Simulation summary

aqueous conversion of [Mn(HO2)3(H2O)3]⁻ (octahedral, sextet, ligand bound by 2 O and 1 OH, protonated at O ×2 and coordinated O) to [Mn(HO2)2(H2O2)(OH)(H2O)]⁻ (trigonal bipyramidal, sextet, ligand bound by 2 O and 1 OH, protonated at O ×3 and coordinated O), balanced by liquid water; ligand, in any protonation state: peroxide | ωB97M-V/SMD//B3LYP-D4 with 12 explicit outer waters and a learned potential's vibrations (remark: not checked against measurements; unsure by about 10 kJ/mol) | ΔG° at 25 °C 20.0 kJ mol⁻¹
amorphous Ga2O3, O atom (bonded to 3 Ga; 3.63 Å from the defect) at interstitial H (charge -1; as a hydroxyl; nearest metals Ga at 2.2 Å, Ga at 2.7 Å, Ga at 3.0 Å, Ga at 3.2 Å and Ga at 3.3 Å) | r2SCAN (remark: not checked against measurements; a learned potential made the glass; metals trap two of the electrons, and in HSE06 such forms are almost never as stable as charge +1; includes a lasting rearrangement of the glass; without the cell's charged background, about 0.2 eV higher per unit of positive charge; with the core hole its sign may differ) | O 1s binding energy shift without final-state effects, relative to the O average in the defect-free film 0.31 eV | initial-state chemical shift of the O 1s XPS binding energy from the same atom's defect-free value 0.34 eV
wurtzite AlN (P63mc), Er on Al's site, neutral | r2SCAN + T-matrix (remark: not checked against measurements) | resonant frequency of phonon–defect scattering 3.0 THz
the reaction Ir(acac)3* → Ir(CH3C(O)CC(CH3)O)(acac)2* + H* on Ir(111) precovered with 5.0 O per nm², 1.61 nm² cell, acac: acetylacetonate | harmonic transition-state theory on optB88-vdW//rev-vdW-DF2 (remark: the same calculation in rev-vdW-DF2 missed its lab check on clean surfaces' barriers; any barrier to entering the layer is left out; may be too fast, as any rise to the separated fragments isn't counted) | log10 of the reactive sticking probability at 300 °C, assuming no blocking by the layer -0.4
Al(CH3CH(CH2)CH3)3Cl* on γ-TiAl(110) with Al termination | r2SCAN+rVV10//rev-vdW-DF2 (remark: the same calculation in rev-vdW-DF2 missed its lab check; the slab's lower magnetic state isn't used) | formation energy ΔEf with respect to solid aluminum and gaseous CH4, HCl and H2 6.03 eV
LuCuAs2 (P4/nmm), r2SCAN structure | HSE06 | product of bulk resistivity and electron mean free path for current along a, with constant mean free path 13.7 ×10⁻¹⁶ Ω m² | ρ₀λ product along c (constant mean free path approximation) 314 ×10⁻¹⁶ Ω m² | resistivity-mean free path product ρλ in the constant-λ approximation (from the orientationally averaged conductivity) 20.1 ×10⁻¹⁶ Ω m²
the gas-phase reaction AlH2(CF3) → AlH + CHF3 | PBE0-D3(BJ) (remark: not checked against measurements) | ΔrH(298 K) 93.2 kJ mol⁻¹ | reaction entropy ΔSr (298 K, 1 bar) 112 J/(mol K)
wurtzite Al0.67Sc0.33N with Mg on 4.17% of the cation sites and O on 4.17% of the anion sites, stress-free, one quasi-random Al30Sc16Mg2N46O2 cell | r2SCAN (remark: not checked against measurements) | lattice parameter a 3.280 Å | unit-cell dimension along the c axis 4.983 Å
single gas-phase pair of neutral Mn and Br atoms, ΔE = E_pair − ΣE_atom, lowest electronic state identified | scalar-relativistic LDA (remark: not checked against measurements) | interatomic potential at 2 Å -3.210 eV
NO on (2×1) Si0.5Ge0.5(100) with the dimer dangling bonds saturated by hydrogen, one H per dimer atom, non-dissociative adsorption, θ = 0.82 nm⁻² | r2SCAN+rVV10 (remark: one random arrangement of the alloy; at best metastable, as a reacted form is lower in r2SCAN+rVV10) | substrate deformation energy E_def,sub 0.00 eV | E_def(adsorbate) 0.00 eV | E_int between the deformed adsorbate and surface -0.23 eV | nonlocal vdW term of the adsorption energy -0.13 eV | zero-point vibrational energy difference upon adsorption 0.02 eV | top harmonic vibrational wavenumber of the adsorbate 1849 cm⁻¹
isolated He atom on suspended pristine monolayer h-BN, translocation transition state | r2SCAN+rVV10 | perpendicular distance to the sheet mid-plane 0.09 Å | atoms-in-molecules (Bader) charge of the helium atom -0.12 e | shortest distance between the guest He and the B atoms of the sheet 1.53 Å | shortest distance between the guest He and the N atoms of the sheet 1.58 Å | pore dilation (average lateral displacement of the closest sheet atoms away from the guest species) 0.11 Å | largest atomic shift in the 2D host lattice 0.51 Å
peroxide defect (q = +2) formed by hole self-trapping in amorphous Ga-Zn oxide with Ga:Zn = 5:1, on atoms within a few Å of an O site at the VBM, initially bonded to Ga (1.83 Å), Ga (1.84 Å) and Zn (2.01 Å) | HSE06 (remark: a learned potential made the glass; not checked against measurements, and a related check on crystals missed; a single hole may be bound too weakly; one site in one model; a lower form of another sort isn't counted) | effective U of the defect -1.63 eV
c-[C(C(CH)(CH3))CHCHC(CH2)CHCH]* + O* → c-[C(C(C)(CH3))CHCHC(CH2)CHCH]* + OH* on Ru(0001) | RPBE//rev-vdW-DF2 (remark: not checked against measurements) | energy of reaction with all species adsorbed separately 0.28 eV
a regular Al-O bond near the interface of amorphous HfO2 on amorphous Al2O3, 0.3 Å into the amorphous Al2O3 from interface 2, total charge 0, reaction: among the atoms of Al-O + H2, a step that breaks H-H and forms Hf-H, Hf-H and O-H | RPBE (remark: one path at one site in one model; not checked against measurements) | ΔE = E_final − E_initial 1.12 eV
Hf0.5Zr0.5O2 (polar orthorhombic, Pca2_1) co-doped with La on 12.5% and Si on 6.25% of cation sites, with charge-compensating vacancies on 3.12% of the O sublattice, cell and ions relaxed to zero stress, single Hf13Zr13La4Si2O62 SQS cell | PBEsol (remark: not checked against measurements) | average high-frequency dielectric constant ε∞ 5.05
amorphous In-Zn oxide (In:Zn = 1:3), O atom (bonded to 1 In and 3 Zn; 3.06 Å from the defect) (the higher in coupling of 2 such) at an O vacancy (charge +2; the missing O was bonded to 1 In and 3 Zn; nearest metals In at 2.1 Å, Zn at 2.3 Å, Zn at 2.7 Å, Zn at 3.1 Å and Zn at 3.2 Å) | HSE06 on r2SCAN geometries (remark: such values missed their lab check; a learned potential made the glass) | ¹⁷O QCC (C_Q) 3.16 MHz
monoclinic ZrO2, space group P21/c, doped with erbium (18.8% of cation sites) and containing 4.69% compensating oxygen vacancies, cell and ions relaxed to zero stress, single Zr26Er6O61 SQS cell | HSE06 (remark: not checked against measurements; 4f levels left out) | computed band gap Eg (counting any defect levels) 5.19 eV
InGaZnO4 (P2/m), vacancy of O next to a vacancy of Zn, with its cations ordered, on the O site with 2 Ga + 2 Zn neighbours at a mean 1.99 Å, net spin 0 μB at charge +2 and 1 μB at charge +1, in a metastable form at charge +1 | DD-r2SCAN (remark: one charge is never the lowest (negative U); such values missed their lab check) | vertical optical ionization energy, electron to the conduction band, initial charge state +1 2.06 eV | vertical PL energy, valence band hole captured by the defect at q = +1 2.03 eV
dissociation of an isolated MoSF4 molecule into MoF4 and S⁻ upon capture of a free electron | ωB97M-V//ωB97X-D3(BJ) (remark: not checked against measurements; unsure, as CCSD(T) disagrees) | thermodynamic energy threshold E_thr at 0 K 1.30 eV
gas-phase dissociative electron attachment e⁻ + MeN=CH2 → H2CN + CH3⁻, parent molecule: N-methylmethanimine | CCSD(T)//ωB97X-D3(BJ) (remark: not checked against measurements) | thermodynamic energy threshold E_thr at 0 K 2.99 eV
antipolar Pbca Hf0.5Zr0.5O2 (100) slab in vacuum (6 cation layers), hkl relative to a 10.0 Å × 5.2 Å × 5.1 Å cell, alternating Hf and Zr cation planes, each surface covered with 3 H2O per 27 Å² cell | r2SCAN+rVV10 (remark: not checked against measurements; some molecules are loosely bound and turn easily; sensitive to the arrangement of H) | effective coordination number in cation layer 1, counted from the surface with the higher vacuum level 6.8 | effective coordination number in cation layer 2, counted from the surface with the higher vacuum level 6.8 | effective coordination number in cation layer 3, counted from the surface with the higher vacuum level 6.9 | effective coordination number in cation layer 4, counted from the surface with the higher vacuum level 6.9 | effective coordination number in cation layer 5, counted from the surface with the higher vacuum level 6.8 | effective coordination number in cation layer 6, counted from the surface with the higher vacuum level 6.8
bilayer of a-Al2O3 on top of a-InGaZn4O7, O atom (bonded to 1 H at 0.97 Å, 1 Al at 1.88 Å and 1 Zn at 1.92 Å; bonded to the added H; 0.3 Å into the amorphous Al2O3 from the interface) at an O vacancy with added 2 H (charge +4; 0.3 Å into the amorphous InGaZn4O7 from the interface) in a stack | HSE06 (remark: one small model of the interface; includes a wider rearrangement of the stack; atoms move off their sites; the passivant doesn't stay bonded at the defect) | IAO-derived net atomic charge q(O) in the ground state -0.91 e
Si(100)-(2×1), with one Br on each dimer atom, one impact of a neutral 35 eV Ar atom, incident along the normal, aimed at a point 0.1 Å from the highest Si atom, on a line that passes 0.77 Å from Br 2.1 Å above the top and 0.10 Å from Si at the top, slab at 0 K | r2SCAN molecular dynamics (remark: one trajectory, not a mean) | kinetic energy of the remaining atoms at the end of the simulation (536 fs) 7.99 eV | ΔE_pot(t_end = 536 fs) 12.30 eV | final energy loss to the surrounding solid through damping after 536 fs 10.02 eV
CH2C(C)CH* → CH2CC* + CH* step on ruthenium/silicon-terminated CsCl-type RuSi(110) | r2SCAN+rVV10//rev-vdW-DF2 (remark: the same calculation in rev-vdW-DF2 missed its lab check) | transition-state energy relative to the adsorbed reactant 0.95 eV